Calculated properties

At the r2SCAN level, YTaSiGe in No. 26 ((1+1) SL) shows a mean distance from Ge to its 2 nearest neighbours of 2.508 Å.